Calculated properties

rVV10 predicts that C8O4Se2 (Pca21) has an energy of formation of -0.10 eV/atom.
DFT-HSE06 gives Ba$_{3}$Mg$_{2}$Cu$_{2}$Bi$_{4}$ (P-3m1) (+1% biaxial strain parallel to (0001)) a calculated smallest direct gap of 0.498 eV.
MACE-MPA-0 (machine-learned potential) predicts that CoNi$_{2}$Se$_{4}$ (C2/m) (+1% biaxial strain parallel to (010)) has an energy relative to the unstrained cell of 1.287 meV/atom and a mean in-plane stress, positive in tension of 1.216 GPa.
WC predicts that Ba$_{2}$CuP$_{2}$ (Cmc2$_{1}$) (remark: doubtful: it includes the strain energy of another functional's geometry) has an energy of formation of -0.83 eV/atom.
DFT-r2SCAN gives BaBi2S4 (Cmcm) (remark: doubtful) an extinction coefficient at 589 nm of 0.317.
DFT-PBEsol predicts that NbSi (Amm2) has a volume of 15.6 Å³/atom.
r2SCAN+D3(BJ) predicts that AsO2 (Pmna) has a lattice constant a of 5.917 Å, a lattice constant b of 4.897 Å, a lattice constant c of 5.364 Å, a density of 4.570 g/cm³, a mean distance to the nearest neighbour of 1.791 Å and a shortest distance from As to its first shell of neighbours of 1.784 Å.
rVV10 gives C$_{6}$Cl$_{4}$S$_{6}$Ru$_{2}$ (C2/m) (pressure: 2 GPa) a calculated band gap of 1.56 eV.
DFT-r2SCAN predicts that Nb$_{2}$MoRu$_{4}$Ag (P4/mmm) (-3% biaxial strain parallel to (001)) (remark: doubtful) has an energy relative to the unstrained cell of 8.032 meV/atom.
PET-OMat-S (machine-learned potential) predicts that Cr2VWN4 (P3m1) has a bulk modulus of 241 GPa.
GAM predicts that RaIrPtO$_{6}$ (P-31c) has a net moment of 0.32 μB/atom.
DFT-HSE06 gives MgZnInAl2 (I4mm) (remark: doubtful: it includes the strain energy of another functional's geometry) an energy of formation of 0.04 eV/atom.
DFT (LDA) predicts that Zr2Nb2Ge3 (C2/m) has a density of states within about 0.2 eV of the Fermi level of 0.444 states/eV per atom.
DFT-r2SCAN predicts that YIr$_{2}$In (P6$_{3}$/mmc) (uniaxially strained by +1.5% along [1-100]) has a lattice constant a of 4.581 Å, a lattice constant c of 8.856 Å, a density of 12.28 g/cm³, a mean distance to the nearest neighbour of 2.686 Å, a shortest distance from Ir to its first shell of neighbours of 2.522 Å and a longest distance from Ir to its first shell of neighbours of 3.302 Å.
DFT-HSE06 gives MnNiTe2O8 (P-3m1) (remark: doubtful: the run may have ended in a false, metastable or unconverged electronic or spin state) a density of 5.218 g/cm³, a mean distance to the nearest neighbour of 1.831 Å, a lattice constant a of 6.017 Å, a lattice constant c of 5.044 Å and a mean distance from the Te site to its 4 nearest neighbours of 2.008 Å.
r2SCAN+D3(BJ) gives titanium tritelluride (TiTe$_{3}$) (P2$_{1}$/m) (uniaxially strained by +3% along [100]) (remark: doubtful) an energy relative to the unstrained cell of 5.551 meV/atom.
MACE-MPA-0 (machine-learned potential) predicts that V$_{5}$Re$_{6}$Si (Cmmm) has a bulk modulus of 330 GPa.
DFT-r2SCAN predicts that YFeCd$_{5}$ (P4/mmm) (+1.6% (110) biaxial strain, out-of-plane dimension fixed) (remark: not the ground state) has a net moment of 0.00 μB/atom.
DFT-r2SCAN gives LiCaFeO3 (C2) a volume of 11.1 Å³/atom.
evGW0@PBEsol predicts that Bi1 Cs2 I6 In1 (Fm-3m, no. 225) ((111) plane strained biaxially by -3%) has a calculated smallest direct gap of 1.035 eV.
rev-vdW-DF2 gives cadmium selenide (CdSe) (R-3m) (fixed CdTe cell) a calculated smallest direct gap of 0.531 eV. In experiments on unstrained CdSe (α, P63mc), the band gap is 1.74 eV (298 K).
DFT-HSE06 gives HfTi$_{2}$Cr$_{2}$N$_{5}$ (R3m) (+0.8% biaxial strain parallel to (0001)) a volume of 9.8 Å³/atom.
DFT-r2SCAN predicts that TaCo$_{3}$Si$_{5}$ (I-4m2) has a density of states within about 0.2 eV of the Fermi level of 0.285 states/eV per atom, a shear modulus (Hill average) of 92.87 GPa, a Young's modulus (Hill average) of 240.8 GPa, an elastic constant C11 of 335.9 GPa, an elastic constant C12 of 111.1 GPa and an elastic constant C13 of 145.9 GPa.
OFR2 predicts that TaCo$_{2}$Al (Fm-3m) (-1% biaxial strain parallel to (110)) has a calculated band gap of 0.00 eV.